Calculated properties

BiSbS3 [Cm], neutral Sb vacancy (VSb) (5-fold site), 30 atoms per supercell by rev-vdW-DF2 (remark: doubtful) => total spin moment m_s of the cell 0.002 Bohr magnetons, largest local magnetic moment (spin contribution) 0.000 Bohr magnetons
CuInSnO4 [Imma], neutral In-on-Cu antisite, 28-atom cell, from the pure elements by LDA (remark: doubtful: it includes the strain energy of another functional's geometry) => formation energy -1.89 eV
BaSrO2 [R-3m] by LDA => a-axis length 3.726 angstrom, unit cell dimension c 18.37 angstrom
1T-Li2MnO2, (0001) surface plane, 15.7 Å slab by GGA-PBEsol => mean nearest-neighbour (NN) spacing 1.996 angstrom, slab thickness between the outermost nuclei 14.31 angstrom, closest atom–atom distance 1.934 angstrom
ordered Al0.75Ga0.25As [Pm-3m] by GFN1-xTB (tight binding) => V/N 17.2 A^3/atom
BiSb3Se2Te4, neutral Se vacancy (VSe) (next to 1 Bi and 5 Sb) in a sheet, 20 atoms per supercell by LAK => conduction band minimum below the vacuum level 3.91 eV
lithium manganese(III) oxide (LiMnO2) [Fddd], neutral Li vacancy (VLi), 32-atom host supercell, chemical potentials taken from the elemental phases by GGA-PBEsol => formation energy 2.42 eV
tantalum(IV) sulfide (TaS2) [R-3m] by LDA => DOS within ~0.2 eV of E_F 0.535 states/eV per atom
WP2 [Cmc21], (010) surface, 22.3 Å film by r²SCAN => DOS within ~0.2 eV of E_F 0.248 states/eV per atom
HfTi2N3 [P-3m1] by PET-MAD-S 1.6 (machine-learned potential) => polycrystalline shear modulus in the Voigt-Reuss-Hill approximation 148.8 GPa, Young's modulus (Voigt–Reuss–Hill average) 368.6 GPa, elastic stiffness c11 416.1 GPa, elastic stiffness c12 121.8 GPa, elastic stiffness c13 160.8 GPa, elastic stiffness c33 400.7 GPa
Hg2Zn3S4Se [Imm2] by GGA-PBEsol => a-axis length 3.940 angstrom, unit-cell edge length b 3.961 angstrom, unit cell dimension c 28.42 angstrom, ρ_calc 6.024 g/cm³, mean nearest-neighbour (NN) spacing 2.388 angstrom, closest atom–atom distance 2.336 angstrom
In3P2As [Imm2], (100) surface, 8.4 Å film by PBE0 => ionization potential 5.88 eV
RuIr6 [C2/m], (100) surface plane, 8.5 Å slab by GGA-PBE => work function Φ 5.08 eV
SrSnP [P4/nmm] by GGA-PBEsol => a-axis length 4.322 angstrom, unit cell dimension c 8.896 angstrom, ρ_calc 4.742 g/cm³, mean nearest-neighbour (NN) spacing 2.646 angstrom, closest atom–atom distance 2.460 angstrom [measured: a = 4.345, c = 8.942 Å (NbCrN type)]
SnGeBi4Te8 [C2/m], freestanding sheet, 1-layer by LDA => ionization potential 5.19 eV
WMoSe4 [Pmma], sheet, 1 layer by LDA => conduction band minimum below the vacuum level 4.03 eV
sulvanite Cu3VS4 [P-43m] by GGA-PBEsol => a-axis length 5.335 angstrom, ρ_calc 4.044 g/cm³, mean nearest-neighbour (NN) spacing 2.235 angstrom, average distance from Cu to its 4 nearest neighbors 2.278 angstrom [measured: a = 5.38 Å (H2_4, diffraction), density 3.86 g/cm³ (sulvanite)]
TaNbAsP [Imm2], Si substituting for As, 1 in 9 by r²SCAN => DOS within ~0.4 eV of E_F 0.230 states/eV per atom
ordered Mg0.5Cd0.5Te [P-4m2], Bi substitutional on Te (BiTe), 1 of 16 replaced by GGA-PBEsol => ΔE_sub 2.29 eV
ordered In0.2Ga0.8Sb [R3m], (11-20) surface plane, 6.7 Å slab by GGA-PBE => conduction band minimum below the vacuum level 4.42 eV
LuNi4P2 [P42/mnm], (001) surface, 7.1 Å film by r²SCAN => DOS within ~0.2 eV of E_F 0.819 states/eV per atom
quartz (silicon dioxide) [P3_221], (0001) surface plane, 5.5 Å slab by CHGNet 0.3.0 (machine-learned potential) => specific surface energy 2.16 J/m2 [measured: SiO2 (quartz, P3121): mean surface energy 0.78 J/m² (powder)]
Li2HOI [Pnma], (001) surface plane, 6.5 Å slab by r²SCAN => conduction band minimum below the vacuum level 1.68 eV
CsGaRe2O6 [P4/mmm], Nb substitutional on Re (NbRe), 1 of 6 replaced by GGA-PBEsol (remark: doubtful) => DOS within ~0.4 eV of E_F 0.501 states/eV per atom